Simulation summary

TPSS run on Au₃AgO₂ [No. 166], (0001)-plane biaxial strain: -1.5% finished: me* = 0.83 mₑ
LDA run on PbBaN₂C₂S₂Cl₂ [No. 6] finished: me* = 0.78 mₑ
PBEsol run on GaInSc₂O₆ [No. 164] finished: me* = 0.28 mₑ
rev-vdW-DF2 run on InI [Cmcm], -0.8% uniaxial strain along [010] finished: me* = 0.23 mₑ
LDA run on SnSi₃C₄ [No. 215], under uniaxial strain of -1.6% in the [111] direction finished: me* = 0.58 mₑ
mBJ run on Ga2InN3 [R3], -0.8% uniaxial strain along [0001] finished: me* = 0.19 mₑ
LDA run on AlGa₃As₃Sb [No. 25] (remark: doubtful: the gap is so narrow that the bands may be inverted) finished: me* = 0.02 mₑ
PBEsol run on InAsO4 [P3121], +2.4% biaxial strain in the (0001) plane, other dimensions held finished: me* = 0.39 mₑ